DFT (LDA) predicts that a substitutional phosphorus impurity at the sulfur site in ordered GeS0.25Se0.75 (P2_1) (1/4 substitution) (remark: doubtful: it includes the strain energy of another functional's geometry) has an energy of substitution of 1.44 eV. MACE-MPA-0 (machine-learned potential) predicts that a substitutional niobium impurity at the tantalum site in LiBa3Ta2O9 (P-3m1) (1/6 substitution) has an energy of substitution of 1.05 eV. SevenNet-0 (machine-learned potential) predicts that a substitutional silicon impurity at the antimony site (next to 3 Al and 1 Ga) in ordered Ga0.625Al0.375Sb (Cmm2) (1/16 substitution) has an energy of substitution of 0.72 eV. hybrid DFT (HSE06) predicts that a substitutional selenium impurity at the phosphorus site in SrFe2P4 (I4/mmm) (1/16 substitution) has an energy of substitution of 0.90 eV. TM gives a substitutional tin impurity at the aluminum site in GaAlNP (P-4m2) (1/8 substitution) (remark: doubtful: it includes the strain energy of another functional's geometry) an energy of substitution of 1.82 eV. SevenNet-0 (machine-learned potential) predicts that a substitutional oxygen impurity at the boron site in Hf4BC3 (Pm-3m) (1/4 substitution) has an energy of substitution of -5.20 eV. r2SCAN+rVV10 predicts that B substituting for C in Sc2RuAgC (P4/mmm) (1 in 6) has an energy of substitution of 1.07 eV. r2SCAN+SOC predicts that a substitutional rhenium impurity at the tantalum site (7-fold site) in Ta3B4 (Immm) (1/15 substitution) (remark: doubtful: it includes the strain energy of another functional's geometry) has an energy of substitution of 1.70 eV. hybrid DFT (HSE06) predicts that a substitutional oxygen impurity at the nitrogen site (site 2 of 4) in InGa3Al2N6 (Pmm2) (1/12 substitution) (remark: doubtful: it includes the strain energy of another functional's geometry) has an energy of substitution of -1.04 eV. r2SCAN+SOC gives a substitutional silver impurity at the zinc site in ordered Hg0.5Zn0.5Se (P-4m2) (1/8 substitution) (remark: doubtful: it includes the strain energy of another functional's geometry) an energy of substitution of 1.86 eV. hybrid DFT (HSE06) predicts that a substitutional scandium impurity at the yttrium site in YIr2GaSi (P4/nmm) (1/8 substitution) has an energy of substitution of 0.11 eV. hybrid DFT (HSE06) gives Ti substituting for Bi in Cu2BiInSe4 (I-42m) (1 in 4) an energy of substitution of -2.45 eV. hybrid DFT (HSE06) gives a substitutional zinc impurity at the platinum site in Pt2Cu3 (C2/m) (1/12 substitution) (remark: doubtful: it includes the strain energy of another functional's geometry) an energy of substitution of -0.65 eV. hybrid DFT (HSE06) predicts that a substitutional indium impurity at the tin site in ZnAl2SnN4 (Pm) (1/4 substitution) has an energy of substitution of 1.43 eV. r2SCAN+D3(BJ) predicts that a substitutional zinc impurity at the aluminum site in AlBNP (R3m) (1/13 substitution) has an energy of substitution of 2.03 eV. SevenNet-l3i5 (machine-learned potential) predicts that a substitutional lithium impurity at the zinc site in Sr3Cu2Zn2Sb4 (P-3m1) (1/6 substitution) has an energy of substitution of -0.77 eV. PET-OMat-S (machine-learned potential) gives a substitutional sodium impurity at the potassium site in orthorhombic KNbO3 (1/6 substitution) an energy of substitution of 0.22 eV. DFT (r2SCAN) predicts that a substitutional lutetium impurity at the yttrium site in YZnGa2 (P4/mmm) (1/8 substitution) has an energy of substitution of 0.09 eV. r2SCAN+D3(BJ)-ATM predicts that a substitutional germanium impurity at the arsenic site in In4P2AsSb (I-4) (1/5 substitution) (remark: doubtful) has an energy of substitution of 1.40 eV. hybrid DFT (HSE06) gives Nb substituting for Zr in Mg3Zr2 (R-3m) (1 in 14) an energy of substitution of 0.68 eV. hybrid DFT (HSE06) gives a substitutional aluminum impurity at the zinc site in K2ZnGe2O6 (C222_1) (1/4 substitution) (remark: doubtful: it includes the strain energy of another functional's geometry) an energy of substitution of -1.79 eV. DFT (r2SCAN) gives a substitutional palladium impurity at the cobalt site in Ti3IrCo2 (P4/mmm) (1/8 substitution) (remark: doubtful) an energy of substitution of 0.29 eV. DFT (r2SCAN) gives a substitutional lead impurity at the silver site in LaAgO (P4/nmm) (1/8 substitution) (remark: doubtful) an energy of substitution of -0.43 eV. vdW-DF3-opt1 predicts that a substitutional palladium impurity at the platinum site (next to 6 Bi) in Pt2Bi3Te (P-3) (1/12 substitution) (remark: doubtful: it includes the strain energy of another functional's geometry) has an energy of substitution of 0.18 eV. hybrid DFT (HSE06) gives Ca substituting for Ba (site 1 of 2) in Ba3W2O9 (R-3m) (1 in 12) an energy of substitution of 0.44 eV. hybrid DFT (HSE06) gives a substitutional mercury impurity at the aluminum site (next to 2 N) in Ga3Al2N2As3 (Cm) (1/8 substitution) (remark: doubtful: it includes the strain energy of another functional's geometry) an energy of substitution of 2.35 eV. DFT (r2SCAN) predicts that a substitutional chlorine impurity at the nitrogen site in NaCl-type GaN (1/27 substitution) has an energy of substitution of 3.34 eV. PET-OMat-S (machine-learned potential) predicts that a substitutional silicon impurity at the platinum site in Cr3Si-type Mo3Pt (1/8 substitution) has an energy of substitution of -0.71 eV. DFT-PBEsol predicts that a substitutional nickel impurity at the silver site in NaAg3S2 (Fd-3m) (1/12 substitution) has an energy of substitution of 0.65 eV. r2SCAN+D3(BJ)-ATM predicts that a substitutional antimony impurity at the tin site in CdGa2SnO6 (C2/c) (1/4 substitution) (remark: doubtful: it includes the strain energy of another functional's geometry) has an energy of substitution of 1.78 eV. vdW-DF3-opt2 gives a substitutional scandium impurity at the hafnium site in ordered Hf0.5Ti0.5Te2 (Imma) (1/4 substitution) (remark: doubtful: it includes the strain energy of another functional's geometry) an energy of substitution of -0.65 eV. r2SCAN-L gives a substitutional niobium impurity at the scandium site in Sc4Rh7Ge6 (Im-3m) (1/8 substitution) (remark: doubtful: it includes the strain energy of another functional's geometry) an energy of substitution of 1.88 eV.